an As vacancy with added 2 F near the interface of Al2O3 on As-terminated GaAs(001), 0.7 Å into the GaAs from interface 1, the upper As-terminated (001) face of GaAs against Al2O3
functional: TASK
remark: one site in one model; a metastable level in HSE06; includes a wider rearrangement of the stack; the defect moves or rebonds away from this site; the same calculation in HSE06 missed its lab check
+1/0 CTL relative to the GaAs VBM: 1.03 eV